Simulation summary

HSE predicts that Ag1 Al6 Cu1 Ti4 in C2/m has a K0 of 119 GPa. GGA-PBEsol predicts that Hg2 S3 Se3 Zn4 in P3m1 has a K0 of 65 GPa. SevenNet-0 (machine-learned potential) predicts that K2 O6 Te1 Zr1 in Fm-3m has a K0 of 145 GPa. GGA-PBEsol gives Au1 Fe4 Ti1 in F-43m (remark: doubtful) a K0 of 197 GPa. HSE predicts that TaZrMo4 in F-43m has a K0 of 233 GPa. r²SCAN predicts that CaAs2O6 in P-31m has a K0 of 136 GPa. PET-OMAD-S (machine-learned potential) gives Li2 Mg1 Se4 Si1 in I-42m a K0 of 37 GPa. PET-OMat-S (machine-learned potential) gives ordered Cs3AuI1.5Br0.5 in C2 a K0 of 8 GPa. LDA gives Hf3 Se2 in I4/mmm a K0 of 81 GPa. GGA-PBEsol gives Fe4 Ru1 Ta1 in F-43m a K0 of 241 GPa. CAM-B3LYP predicts that La1 O6 Pb2 Ta1 in R-3 has a K0 of 93 GPa. GGA-PBEsol predicts that Ca2 Ge1 P1 Sn2 in P4mm has a K0 of 43 GPa. LDA gives Ta1 Te4 Tl3 in I-43m a K0 of 28 GPa. MACE-MPA-0 (machine-learned potential) gives Al1 In1 O6 W1 in P-31c a K0 of 159 GPa. rVV10 gives ordered In0.5Ga0.5S0.5Te0.5 in P-3m1 a K0 of 28 GPa. MACE-MPA-0 (machine-learned potential) predicts that MoPt6Zn in P4/mmm has a K0 of 242 GPa. MACE-MPA-0 (machine-learned potential) gives BiSb7 in R3m a K0 of 35 GPa. GGA-PBEsol gives Au1 Cu1 Sr2 in Amm2 a K0 of 37 GPa. GGA-PBEsol gives Y2PbSnO6 in R-3 a K0 of 113 GPa. GGA-PBEsol predicts that Ni1 W2 in I4/mcm has a K0 of 313 GPa. PET-OMAD-S (machine-learned potential) predicts that Ga2 Mg1 N4 Sn1 in I-42m has a K0 of 151 GPa. PET-OMat-S (machine-learned potential) predicts that Rh6 Sb1 Sn1 in Fm-3m has a K0 of 192 GPa. HSE predicts that MgYSn2 in P4/mmm has a K0 of 60 GPa. HSE06+D3(BJ) predicts that Y3BiS4Se2 in Pm has a K0 of 42 GPa.